Calculated properties

With transition-state theory on HSE06-D3(BJ)//r2SCAN+rVV10, we obtain for the reaction AsH2C(CH3)3(g) → AsHC(CH3)3* + H* (dissociative adsorption) at two neighbouring rebonded atoms at a step's foot (bare Si and bare Si) on bare Si(001)-(2×1) surface with rebonded SB steps (periodic surface cell, 4.73 nm²) (remark: r2SCAN+rVV10 missed its lab check on barriers; other bonds change too; the steps were kept buckled, though a level form with spins is lower in some methods) a log10[k(400 °C)/s⁻¹], starting from the adsorbed state of 11.0, a log10[k(600 °C)/s⁻¹], starting from the adsorbed state of 11.4, a log10[k(800 °C)/s⁻¹], starting from the adsorbed state of 11.6 and a log10[k(1000 °C)/s⁻¹], starting from the adsorbed state of 11.8.
Calculations on the reaction SiH2Cl* → SiH* + HCl(g) (elimination from an adsorbed fragment; the group's Cl leaves with one of its own H atoms) at two bonded surface atoms (Ge-SiH2Cl and Ge-H) on otherwise H-passivated Si(110) surface (periodic surface cell, 1.25 nm²) with transition-state theory on ωB97M-V//r2SCAN+rVV10 with a CCSD(T) cluster correction (remark: not checked against measurements; the products lie above the transition state) yield a common logarithm of the reaction rate constant over the barrier (s⁻¹) at T = 400 °C of -9.1, a common logarithm of the reaction rate constant over the barrier (s⁻¹) at T = 600 °C of -3.9, a common logarithm of the reaction rate constant over the barrier (s⁻¹) at T = 800 °C of -0.6 and a common logarithm of the reaction rate constant over the barrier (s⁻¹) at T = 1000 °C of 1.6.
Calculations on the etch step (*O)3Si(OH) + HF(g) + HF(g) → (*O)3SiF + HF(g) + H2O(g) (HF replacing OH, with a second HF as the proton's relay) on a-SiO₂, surface OH number density = 4.1 per nm² (four-coordinate silicon site, initial bond distances to oxygen 1.60, 1.63, 1.64 and 1.64 Å, 1.45 nm² cell) with transition-state theory on rev-vdW-DF2//r2SCAN+rVV10 (remark: r2SCAN+rVV10 missed its lab check on barriers; one patch of a glass that a learned potential made; one site of one small amorphous model; the products lie above the transition state; the surface is metastable, as it has a lower form) yield a log10 of the kinetic constant in s⁻¹ for the adsorbed molecule passing over the barrier at 25 °C of 0.5, a log10 of the kinetic constant in s⁻¹ for the adsorbed molecule passing over the barrier at 250 °C of 5.0 and a log10 of the kinetic constant in s⁻¹ for the adsorbed molecule passing over the barrier at 600 °C of 7.4.